Within spin-polarized r2SCAN+rVV10 on geometries relaxed without spin, a short-circuited TiN(111)/Hf0.5Zr0.5O2(001)/TiN(111) capacitor with a polar Pca2_1 film and Ti-terminated electrodes (8 cation planes thick, ordered alloy, rock-salt TiN strained to fit the film, abrupt single-domain model, polarization counted from cubic fluorite, with 1/6 O removed for each outermost cation at its top interface, polarized away from the top interface) (remark: not checked against measurements; the film became distorted at an interface; the reference film became distorted at an interface; includes any change in the interface's reconstruction) is found to have an uncorrected energy cost of removing oxygen from the stoichiometric interface, with O2 at 0 K as reference of 5.96 eV per O removed.